{"compound": "CsRb₂Ag₃Bi₂", "space_group": "R-3m", "system": "Zn at the Ag position, sublattice concentration 1/12", "method": "SevenNet-l3i5+D3(BJ) (machine-learned potential)", "substitutional energy [eV]": -0.09}
{"compound": "RbMnO2", "space_group": "P-1", "system": "N substituting for O (site 4 of 6), 1 in 12", "method": "r2SCAN+rVV10", "remark": "not the ground state", "substitutional energy [eV]": 3.45}